Compound & Functional & Shortest bond from adsorbate C to surface Ru [Å] & Shortest bond from adsorbate O to surface Ru [Å] & Longest C-C bond length within the adsorbate [Å] & Longest C-H bond length within the adsorbate [Å] & C-O bond length within the adsorbate [Å] \\
\hline
CCHCCHCHO(ads) on Ru(0001) & rev-vdW-DF2 & 2.00 & 2.03 & 1.46 & 1.11 & 1.31 \\